Calculated properties

the SnBaS2(010) surface (space group #14) was studied in r2SCAN meta-GGA, where its ionization potential equals 4.04 eV.

Within r2SCAN meta-GGA, the (221) surface of Ti2MnCu (space group Fm-3m) (no spin) is found to have a surface energy of 2.38 J/m².

Within r2SCAN meta-GGA, CrZn2N3 (space group #36) is found to have a bulk modulus of 172 GPa.

Within r2SCAN meta-GGA, MoMgSc (space group #129) is found to have an energy of formation of -0.03 eV per atom.

the Mo2Y5O12(11-2) surface (space group #12) was studied in r2SCAN meta-GGA, where its surface energy equals 1.00 J/m².

the Au7Pd3(510) surface (space group #12) was studied in r2SCAN meta-GGA, where its surface energy equals 1.09 J/m².

Zn3SeS2 (space group Cc) was studied in r2SCAN meta-GGA, where its volume equals 20.6 Å³ per atom.

Ga3ZnTi2 (space group #65) was studied in r2SCAN with the coupling to phonons, where its Sommerfeld coefficient γ in r2SCAN equals 7.53 mJ/(mol K²).

The (010) surface of MoP2 (space group Cmc21) was studied in r2SCAN meta-GGA, where its surface energy equals 1.38 J/m².

The (100) surface of Cd3SiO5 (space group P-43m) was studied in r2SCAN meta-GGA (remark: perhaps lowered by a distortion), where its surface energy equals 0.92 J/m².

the Ni9Mg2La(10-14) surface (space group #166) was studied in r2SCAN meta-GGA, where its work function equals 3.90 eV.

Within r2SCAN meta-GGA, Sn2MnLu2 (space group #127) is found to have a net moment of 0.00 μB per atom.